Simulation summary

zinc-blende GaAs in F-43m, Ga on As's site, charge -2, atom: As with 4 Ga at 2.43 to 2.49 Å, 4.0 Å from the defect / PBEsol ΔSCF on r²SCAN geometries (remark: such values missed their lab check; one k-point can split like atoms by about 0.3 eV) / ΔE_B(As 3d) relative to the perfect crystal -0.52 eV